DFT results

According to HISS, gold incorporated on the platinum sublattice (next to 6 Te) in mitrofanovite Pt₃Te₄ (1 out of 12) has an electronic density of states near the Fermi level (within about 0.4 eV) of 0.280 states/eV per atom.
According to hybrid DFT (HSE06), chromium incorporated on the gold sublattice in δ-AuSn (1 out of 16) (remark: doubtful) has an electronic density of states near the Fermi level (within about 0.4 eV) of 0.283 states/eV per atom and a net μ_spin per cell of 4.468 Bohr magnetons.
At the WC level, Hf substituting for Sr (next to 2 Mg and 5 Zn) in Sr4MgZn3 [Pmm2] (1 in 16) shows an electronic density of states near the Fermi level (within about 0.4 eV) of 0.849 states/eV per atom.
At the hybrid DFT (HSE06) level, a neutral yttrium vacancy defect in YScSb₂ [P3̄m1] (36-atom host supercell) shows an electronic density of states near the Fermi level (within about 0.4 eV) of 0.192 states/eV per atom.
According to r²SCAN+SOC, a neutral ruthenium-on-aluminum antisite defect (14-fold site) in RuRh₂Al₃ [P4/mmm] (24-atom host supercell) has an electronic density of states near the Fermi level (within about 0.4 eV) of 0.405 states/eV per atom.
According to hybrid DFT (HSE06), a neutral Pd-on-La antisite in La2Pd6B [P-3m1] (27-atom cell) has an electronic density of states near the Fermi level (within about 0.4 eV) of 0.240 states/eV per atom.
At the DFT-PBEsol level, platinum incorporated on the aluminum sublattice in B2 PdAl (doped with 3.7% platinum) shows an electronic density of states near the Fermi level (within about 0.4 eV) of 0.330 states/eV per atom.
At the DFT (r2SCAN) level, Co4Pt4Ni5Rh [Pm] shows an electronic density of states near the Fermi level (within about 0.4 eV) of 0.956 states/eV per atom, a spin polarization near the Fermi level of -63.15 % and a maximum local spin moment of 2.026 Bohr magnetons.
According to DFT (r2SCAN), La2CuGa4Al3 [C222] has an electronic density of states near the Fermi level (within about 0.4 eV) of 0.277 states/eV per atom.
According to DFT (LDA), strontium incorporated on the tantalum sublattice in β-tantalum heminitride (1 out of 18) has an electronic density of states near the Fermi level (within about 0.4 eV) of 0.338 states/eV per atom.
According to DFT-PBEsol, a neutral silicon vacancy defect (site 6 of 6) in Sn₃Si₁₁ [I4̄m2] (28-atom host supercell) has an electronic density of states near the Fermi level (within about 0.4 eV) of 0.185 states/eV per atom.
According to PBEsol+U, neutral interstitial oxygen in WCr₃ [Fm3̄m] (32-atom host supercell) (remark: doubtful) has an electronic density of states near the Fermi level (within about 0.4 eV) of 0.688 states/eV per atom.
According to hybrid DFT (HSE06), fluorine incorporated on the oxygen sublattice (site 2 of 4) in WTi₂IrO₈ [Cmm2] (doped with 3.12% fluorine) (remark: doubtful: this method may have relaxed the cell to another structure than the given one) has an electronic density of states near the Fermi level (within about 0.4 eV) of 0.093 states/eV per atom.
According to hybrid DFT (HSE06), cadmium incorporated on the zinc sublattice in AgCuZnGeTe₄ [I4̄] (1 out of 5) has an electronic density of states near the Fermi level (within about 0.4 eV) of 0.037 states/eV per atom.
At the vdW-DF3-opt2 level, Zn substituting for Ga (site 3 of 3) in Y2Au3Ga4Al [C222] (1 in 12) shows an electronic density of states near the Fermi level (within about 0.4 eV) of 0.394 states/eV per atom.
According to BEEF-vdW, CaAu₂Ge₂ [I4/mmm] has an electronic density of states near the Fermi level (within about 0.4 eV) of 0.316 states/eV per atom.
According to DFT-PBEsol, a neutral titanium vacancy defect (4-fold site) in Ti₄N₃ [Cmmm] (28-atom host supercell) has an electronic density of states near the Fermi level (within about 0.4 eV) of 0.410 states/eV per atom.
At the HSE12s level, nickel incorporated on the aluminum sublattice in BaSrPdAl [R3m] (1 out of 7) shows an electronic density of states near the Fermi level (within about 0.4 eV) of 0.748 states/eV per atom.
At the vdW-DF-C09 level, a neutral magnesium vacancy defect in Mg₂Ir₂Ga [P4/mbm] (40-atom host supercell) shows an electronic density of states near the Fermi level (within about 0.4 eV) of 0.221 states/eV per atom.
At the DFT (r2SCAN) level, a neutral palladium vacancy defect (site 1 of 5) in Pd₁₂NiSn₃ [P4/mmm] (32-atom host supercell) shows an electronic density of states near the Fermi level (within about 0.4 eV) of 0.607 states/eV per atom, a spin polarization near the Fermi level of -19.40 %, a net μ_spin per cell of 3.64 Bohr magnetons and a maximum local spin moment of 1.105 Bohr magnetons.
At the DFT-PBEsol level, phosphorus incorporated on the arsenic sublattice (site 1 of 3) in Zr₂CuAs₄ [P4̄m2] (1 out of 16) shows an electronic density of states near the Fermi level (within about 0.4 eV) of 0.271 states/eV per atom.
According to DFT (r2SCAN), iridium incorporated on the platinum sublattice in RhPt₃Al₄ [R3] (1 out of 12) has an electronic density of states near the Fermi level (within about 0.4 eV) of 0.413 states/eV per atom.
At the rev-vdW-DF2 level, molybdenum incorporated on the hafnium sublattice in HfZrV₄ [F4̄3m] (1 out of 4) shows an electronic density of states near the Fermi level (within about 0.4 eV) of 1.619 states/eV per atom.
At the hybrid DFT (HSE06) level, neutral interstitial oxygen in VMo₅Ge₂ [P4̄m2] (32-atom host supercell) shows an electronic density of states near the Fermi level (within about 0.4 eV) of 0.420 states/eV per atom.
At the DFT (r2SCAN) level, Fe₅Ag₃PtNi [Pmm2] shows an electronic density of states near the Fermi level (within about 0.4 eV) of 0.610 states/eV per atom, a spin polarization near the Fermi level of -57.29 % and a maximum local spin moment of 3.094 Bohr magnetons.
According to vdW-DF3-opt1, NbCoGe [Pnma] has an electronic density of states near the Fermi level (within about 0.4 eV) of 0.624 states/eV per atom.
According to DFT (LDA), Cr₄BiSe₈ [R3̄m] has an electronic density of states near the Fermi level (within about 0.4 eV) of 0.527 states/eV per atom, a spin polarization near the Fermi level of 81.05 % and a maximum local spin moment of 2.971 Bohr magnetons.
At the HSE12s level, chlorine incorporated on the phosphorus sublattice (next to 4 Sc, 4 Ti and 1 Zr) in ScZrTi₂P₂ [I4mm] (1 out of 10) shows an electronic density of states near the Fermi level (within about 0.4 eV) of 0.469 states/eV per atom.
According to rev-vdW-DF2, Zr₃TiSeTe₇ [P3m1] has an electronic density of states near the Fermi level (within about 0.4 eV) of 0.456 states/eV per atom.
At the DFT-PBEsol level, cobalt incorporated on the copper sublattice in Y₃Cu₄Si₄ [C2/m] (1 out of 12) shows an electronic density of states near the Fermi level (within about 0.4 eV) of 0.343 states/eV per atom and a spin polarization near the Fermi level of -2.00 %.
According to hybrid DFT (HSE06), silver incorporated on the titanium sublattice in Ti₄O₅ [I4/m] (1 out of 16) (remark: doubtful: the cell isn't fully relaxed) has an electronic density of states near the Fermi level (within about 0.4 eV) of 0.108 states/eV per atom.
According to DFT (r2SCAN), gold incorporated on the platinum sublattice in Pt₂CuGa [P4/mmm] (doped with 6.25% gold) has an electronic density of states near the Fermi level (within about 0.4 eV) of 0.206 states/eV per atom.